First-principles data

HSE06 ΔSCF on r2SCAN geometries run on zinc-blende cadmium telluride (F4̄3m, no. 216), complex of Na replacing Cd and a Te monovacancy, charge +1, atom: Na with 3 Te at 2.95 Å, part of the defect (remark: such values missed their lab check, which had only other elements) finished: Na 1s core-level shift with respect to Na_Cd in the -1 charge state = 1.54 eV